Simulation summary

compound, functional, remark, ΔE_seg (this site minus the equivalent site at 5.7 Å depth) [eV]
Al-terminated NiAl(100) with one Al atom in the surface plane replaced by P, r2SCAN+rVV10 on rescaled rev-vdW-DF2 geometries, "the same calculation in rev-vdW-DF2 missed its lab check on pure metals; metastable, as the impurity lies lower away from the site; reference state: run without spin, though it may be magnetic", -1.26